monoclinic ordered In0.125Al0.875N [Cm], Nb_In center, an ordered alloy by HSE06 → distance between Nb and its nearest neighbor N in the +2 charge state 1.92 Å, niobium displacement from the lattice site in the +2 charge state 0.04 Å, distance between Nb and its nearest neighbor N in the +1 charge state 1.96 Å, niobium displacement from the lattice site in the +1 charge state 0.11 Å, distance between Nb and its nearest neighbor N in the 0 charge state 2.03 Å, niobium displacement from the lattice site in the 0 charge state 0.25 Å
beta-Si3N4, Nb_Si center by DD-RSH-CAM (remark: this charge state isn't settled) → distance between Nb and its nearest neighbor N in the +1 charge state 1.90 Å, niobium displacement from the lattice site in the +1 charge state 0.12 Å, distance between Nb and its nearest neighbor N in the 0 charge state 1.93 Å, niobium displacement from the lattice site in the 0 charge state 0.22 Å, distance between Nb and its nearest neighbor N in the -1 charge state 1.97 Å, niobium displacement from the lattice site in the -1 charge state 0.33 Å
h-BN [P63/mmc], Nb_B center by HSE06 → distance between Nb and its nearest neighbor N in the -1 charge state 1.98 Å, niobium displacement from the lattice site in the -1 charge state 1.34 Å, distance between Nb and its nearest neighbor N in the -2 charge state 2.03 Å, niobium displacement from the lattice site in the -2 charge state 1.42 Å